When Al<sub>2</sub>U in No. 227 is calculated with WC, the net moment is 0.7 μB/atom.

We ran MS1 on Al<sub>4</sub>IrRh<sub>3</sub> in No. 123 and found that its volume is 13 Å³/atom.

We ran DFT (PBEsol) on CoFeMnNi in No. 160 and found that its density of states within about 0.2 eV of the Fermi level is 1.406 states/eV per atom, its mean Fermi velocity is 2.533 10⁵ m/s, its spin polarisation near the Fermi level is -6.28 % and its largest spin moment on one atom is 2.047 μB.

When TlNiAlF6 in P312 (+3.6% biaxial strain in the (0001) plane) is calculated with hybrid DFT (HSE06), the mean electron mass is 4.64 m_e.